Sr₂CdWO₆ (space group P2₁/c) / r2SCAN / volume per atom: 13.7 A^3/atom
nickel digermanide (space group Cmce) / r2SCAN / E_f: -0.09 eV atom⁻¹
K₂Sc₈S₉ (space group P6₃/mmc) / r2SCAN+rVV10 / net magnetization: 0.00 μ_B/atom
RbBaZrNbO₆ (space group R3̄m) / HSE06 / computed band-gap energy: 3.77 eV
NbSbO5 (space group P21/c) / PBEsol / mass density: 5.88 g/cm^3 / decomposition energy ΔEd (compound minus competing phases): -22 meV per atom
ZrCu2Si2 (space group Cmcm) / r2SCAN / net magnetization: 0.00 μ_B/atom
actinium sesquioxide (space group I4̄2d) / r2SCAN / K0: 87 GPa
CoNi2Al3Si4 (space group I4/mmm) / r2SCAN / computed band-gap energy: 0.00 eV
lead uranate (space group Pbcm) / r2SCAN / K0: 86 GPa
LuFe₂P₂(001) slab (space group I4/mmm), no spin / r2SCAN / WF: 2.88 eV
Cu2SiS3 (space group C2) / r2SCAN / net magnetization: 0.00 μ_B/atom
SrZn₁₂ (space group P6/mmm) / r2SCAN / mass density: 7.03 g/cm^3 / decomposition energy ΔEd (compound minus competing phases): 87 meV per atom / cohesive energy Ec: 1.63 eV atom⁻¹ / DOS at EF: 0.27 per eV per atom
Zn(NH2)F (space group Pmm2) / HSE06 / computed smallest direct gap: 4.68 eV
AgMgBeAlTe₄ (space group Pc) / r2SCAN+rVV10 / G: 19 GPa / Young's modulus E: 51 GPa
Ta₄SiTe₄ (space group P4/m) / r2SCAN+rVV10 / net magnetization: 0.00 μ_B/atom
Tl2Si2O7 (space group C2/m) / the study of doping limits (r2SCAN, against HSE06's band edges) / n-type doping limit below the conduction band minimum: -0.90 eV
WPN (space group P3m1) / HSE06 / E_f: -0.43 eV atom⁻¹
Mg₃MoN₄ (space group Pmn2₁) / HSE06 / computed band-gap energy: 4.26 eV
NbCu3Po4 (space group P-43m) / r2SCAN / volume per atom: 28.3 A^3/atom
Tl₂GeO₃ (space group Aem2) / r2SCAN / E_f: -1.32 eV atom⁻¹
YbHf₆O₁₀N₂ (space group P1) / r2SCAN / volume per atom: 12.2 A^3/atom
Hg₄CdTe₅ (space group P2₁) / PBEsol / net magnetization: 0.00 μ_B/atom
calcite-type indium(III) borate, neutral vacancy on the O sublattice / r2SCAN with the RPA's correction / formation energy of a neutral O vacancy including the random phase approximation correction: 6.10 eV
VMoC (space group Pna2₁) / PBEsol / K0: 291 GPa